Computed values

BCl<sub>3</sub>* dissociation to BCl<sub>2</sub>* + Cl* at the (100) surface of rhodium / optB88-vdW//rev-vdW-DF2 (remark: the same calculation in rev-vdW-DF2 missed its lab check; the top lies below the separated reactants or products) / reaction barrier measured from the adsorbed reactant -0.01 eV / transition-state energy referenced to the vapor-phase reactant -1.57 eV
the reaction SiH4* → SiH3* + H* on Ru(0001) precovered with 11.8 F per nm², 1.02 nm² cell / r²SCAN+rVV10//rev-vdW-DF2 (remark: the same calculation in rev-vdW-DF2 missed its lab check on clean surfaces' barriers; the barrier may be too high, as the path starts above the reactants' lowest state; the layer rearranges into a higher form than its reference, and a lower one may exist; a lower path, on which other bonds change too, may exist; the barrier may be too low, as DFT didn't follow the whole path) / reaction barrier measured from the adsorbed reactant 0.75 eV
reaction AlH3(N(CH3)3)* → AlH3* + N(CH3)3* on Mo(110) precovered with 2.3 (Cp) per nm², 1.75 nm² cell / RPBE//rev-vdW-DF2 (remark: it may split as it lands) / reaction barrier measured from the adsorbed reactant 0.70 eV
SiH<sub>3</sub>CH<sub>3</sub>* → CH<sub>3</sub>* + SiH<sub>3</sub>* step on Si-terminated tetragonal-phase MoSi<sub>2</sub>(112) at an I pre-coverage of 5.6 nm⁻², 1.24 nm² cell / optB88-vdW//rev-vdW-DF2 (remark: the same calculation in rev-vdW-DF2 missed its lab check on clean surfaces' barriers; the surface itself rearranges; the barrier may be far too high, as the path may not begin at the reactant's lowest pose; the layer rearranges into a higher form than its reference, and a lower one may exist; the search may have missed a lower arrangement of the layer) / reaction barrier measured from the adsorbed reactant 2.38 eV / reverse barrier height, E<sub>b</sub>,rev, from products at infinite separation on the surface 1.89 eV
reaction Ti(Cp)* → Ti(cyclo[CCHCHCHCH])* + H* on Si/Ti-terminated Ti5Si3(0001) / optB88-vdW//rev-vdW-DF2 (remark: the same calculation in rev-vdW-DF2 missed its lab check) / reaction barrier measured from the adsorbed reactant 0.88 eV
the reaction MoO2Br2* → MoOBr2* + O* on Si-terminated Mo5Si3(110) / rev-vdW-DF2 (remark: this method missed its lab check; it probably has a faster way to split) / reaction barrier measured from the adsorbed reactant 0.40 eV / transition-state energy referenced to the vapor-phase reactant -2.55 eV
the reaction Hf(HCl)(NH2)Cl* → Hf(NH2)Cl* + HCl* on Hf/N-terminated HfN(100) / RPBE//rev-vdW-DF2 (remark: freeing the products takes more than this barrier; a reactant or product has no intact minimum; further bonds break past the saddle) / reaction barrier measured from the adsorbed reactant 0.04 eV
reaction Al(iPr-amd)(C<sub>2</sub>H<sub>5</sub>)* → Al(C<sub>2</sub>H<sub>5</sub>)* + iPr-amd* on Al-terminated NiAl(100), iPr-amd: N,N'-diisopropylacetamidinate / RPBE//rev-vdW-DF2 (remark: DFT didn't follow the whole path) / reaction barrier measured from the adsorbed reactant 0.80 eV
reaction Si2Cl6* → 2 SiCl3* on Si/Ti-terminated C54-TiSi2(131) (axes a < b < c) / rev-vdW-DF2 (remark: this method missed its lab check; the path may rise further; only an estimate, as no saddle converged) / reaction barrier measured from the adsorbed reactant 0.39 eV / transition-state energy referenced to the vapor-phase reactant -0.78 eV
the reaction Al(CH2CHCH2)* → Al* + CH2CHCH2* on Al-terminated Ni2Al3(10-11) / optB88-vdW//rev-vdW-DF2 (remark: the same calculation in rev-vdW-DF2 missed its lab check) / reaction barrier measured from the adsorbed reactant 0.59 eV
the reaction CH3CH2CH3* → CH3CH2CH2* + H* on Ir(100) / optB88-vdW//rev-vdW-DF2 (remark: the same calculation in rev-vdW-DF2 missed its lab check) / reaction barrier measured from the adsorbed reactant 0.47 eV / transition-state energy referenced to the vapor-phase reactant -0.05 eV
the reaction Ti(N(CH3)2)2Cl2* → Ti(N(CH3)2)2Cl* + Cl* on Al-terminated γ-TiAl(110) precovered with 7.3 Cl per nm², 1.37 nm² cell / RPBE//rev-vdW-DF2 (remark: the surface itself rearranges; the layer rearranges into a lower form than its reference; the layer has a lower arrangement that the search missed; the saddle has no imaginary mode on a rigid slab; counts from the reactant's rearranged layer; the top may be too high, as its layer is in a higher form than the reactant's; the search may have missed a lower arrangement of the layer; may include a further rebuilding of the surface; the layer is metastable; the reactant is unbound in this method, so this means little) / reaction barrier measured from the adsorbed reactant 2.78 eV
SiHI<sub>3</sub>* → SiHI<sub>2</sub>* + I* on δ-Ni<sub>2</sub>Si(100) (b < a < c), Ni-terminated, 15.3 Si nm⁻² precoverage, 1.05 nm² cell / r²SCAN+rVV10//rev-vdW-DF2 (remark: the same calculation in rev-vdW-DF2 missed its lab check on clean surfaces' barriers) / reaction barrier measured from the adsorbed reactant 0.45 eV / reverse barrier height, E<sub>b</sub>,rev, from products at infinite separation on the surface 1.49 eV / transition-state energy referenced to the vapor-phase reactant -0.29 eV
SiH<sub>2</sub>I<sub>2</sub>* → SiHI<sub>2</sub>* + H* on Co/Si-terminated CoSi(100) with 3.4 preadsorbed CO per nm², 1.17 nm² cell / r²SCAN+rVV10//rev-vdW-DF2 (remark: the same calculation in rev-vdW-DF2 missed its lab check on clean surfaces' barriers; an adsorbed state may be short-lived; the slab's lower magnetic state isn't used) / reaction barrier measured from the adsorbed reactant 0.27 eV
SiH<sub>2</sub>Cl<sub>2</sub>(ads) → SiH<sub>2</sub>Cl(ads) + Cl(ads) on Si-terminated Mo<sub>3</sub>Si(110) at an Cl precoverage of 8.9 nm⁻², 1.35 nm² cell / r²SCAN+rVV10//rev-vdW-DF2 (remark: the same calculation in rev-vdW-DF2 missed its lab check on clean surfaces' barriers; it may split as it lands; the layer rearranges into a higher form than its reference, and a lower one may exist; DFT didn't follow the whole path) / reaction barrier measured from the adsorbed reactant 3.22 eV
loss of one H atom from adsorbed CH<sub>2</sub>CHNH<sub>2</sub> to the Co/Si-terminated CoSi<sub>2</sub>(110) surface, leaving CHCHNH<sub>2</sub>* and H* / rev-vdW-DF2 (remark: this method missed its lab check) / reaction barrier measured from the adsorbed reactant 0.91 eV / transition-state energy referenced to the vapor-phase reactant -0.62 eV